Calculated properties

| Formula | Space group | Theory | Result |
|---|---|---|---|
| LaAg2Sn2 | P21/m | r²SCAN | states at the Fermi level per eV per atom of its element (La 5d) 0.66; states at the Fermi level per eV per atom of its element (La 4f) 0.12; states at the Fermi level per eV per atom of its element (Ag 4d) 0.079; states at the Fermi level per eV per atom of its element (Sn 5s) 0.045; states at the Fermi level per eV per atom of its element (Sn 5p) 0.45 |
| Ti3Al | No. 223 | r²SCAN | states at the Fermi level per eV per atom of its element (Ti 3d) 0.99; states at the Fermi level per eV per atom of its element (Al 3p) 0.24 |
| Sc4C2BiAs | P-6m2 | r²SCAN | states at the Fermi level per eV per atom of its element (Sc 3d) 0.24; states at the Fermi level per eV per atom of its element (C 2p) 0.032; states at the Fermi level per eV per atom of its element (Bi 6s) 0.016; states at the Fermi level per eV per atom of its element (Bi 6p) 0.38; states at the Fermi level per eV per atom of its element (As 4s) 0.004; states at the Fermi level per eV per atom of its element (As 4p) 0.55 |
| Y2IrGa | No. 123 | r²SCAN | states at the Fermi level per eV per atom of its element (Y 4d) 0.36; states at the Fermi level per eV per atom of its element (Ir 5d) 0.47; states at the Fermi level per eV per atom of its element (Ga 4s) 0.043; states at the Fermi level per eV per atom of its element (Ga 4p) 0.31 |
| ZrIrZn11 | No. 12 | r²SCAN | states at the Fermi level per eV per atom of its element (Zr 4d) 1.17; states at the Fermi level per eV per atom of its element (Ir 5d) 0.50; states at the Fermi level per eV per atom of its element (Zn 3d) 0.009 |
| Zr3Ru4Al | No. 47 | r²SCAN | states at the Fermi level per eV per atom of its element (Zr 4d) 0.19; states at the Fermi level per eV per atom of its element (Ru 4d) 0.22; states at the Fermi level per eV per atom of its element (Al 3p) 0.21 |
| Sc6PdP2Se3 | No. 12 | r²SCAN | states at the Fermi level per eV per atom of its element (Sc 3d) 0.82; states at the Fermi level per eV per atom of its element (Pd 4d) 0.099; states at the Fermi level per eV per atom of its element (P 3p) 0.051; states at the Fermi level per eV per atom of its element (Se 4p) 0.065 |
| Y2Ru3Si | P63/mmc | r²SCAN | states at the Fermi level per eV per atom of its element (Y 4d) 0.41; states at the Fermi level per eV per atom of its element (Ru 4d) 0.73; states at the Fermi level per eV per atom of its element (Si 3p) 0.28 |
| SrCr2B6 | No. 71 | r²SCAN | states at the Fermi level per eV per atom of its element (Sr 4d) 0.15; states at the Fermi level per eV per atom of its element (Cr 3d) 1.01; states at the Fermi level per eV per atom of its element (B 2p) 0.13 |
| Mn3PdP2 | Pmc21 | r²SCAN | states at the Fermi level per eV per atom of its element (Mn 3d) 0.11; states at the Fermi level per eV per atom of its element (Pd 4d) 0.059; states at the Fermi level per eV per atom of its element (P 3p) 0.060 |
| MgHf2Zr3 | No. 123 | r²SCAN | states at the Fermi level per eV per atom of its element (Hf 5d) 0.69; states at the Fermi level per eV per atom of its element (Zr 4d) 1.13 |
| TiCo3Ir2Al2 | No. 115 | r²SCAN | states at the Fermi level per eV per atom of its element (Ti 3d) 0.28; states at the Fermi level per eV per atom of its element (Co 3d) 0.34; states at the Fermi level per eV per atom of its element (Ir 5d) 0.19; states at the Fermi level per eV per atom of its element (Al 3p) 0.17 |
| FePd8In2 | No. 71 | r²SCAN | states at the Fermi level per eV per atom of its element (Fe 3d) 0.97; states at the Fermi level per eV per atom of its element (Pd 4d) 0.43; states at the Fermi level per eV per atom of its element (In 5s) 0.092; states at the Fermi level per eV per atom of its element (In 5p) 0.36 |
| EuMnRhGe2 | No. 119 | r²SCAN | states at the Fermi level per eV per atom of its element (Eu 5d) 0.41; states at the Fermi level per eV per atom of its element (Eu 4f) 1.55; states at the Fermi level per eV per atom of its element (Mn 3d) 0.48; states at the Fermi level per eV per atom of its element (Rh 4d) 0.51; states at the Fermi level per eV per atom of its element (Ge 4s) 0.024; states at the Fermi level per eV per atom of its element (Ge 4p) 0.29 |
| In | No. 194 | r²SCAN | states at the Fermi level per eV per atom of its element (In 5s) 0.13; states at the Fermi level per eV per atom of its element (In 5p) 0.26 |
| MgGa5 | C2/m | r²SCAN | states at the Fermi level per eV per atom of its element (Ga 4s) 0.095; states at the Fermi level per eV per atom of its element (Ga 4p) 0.28 |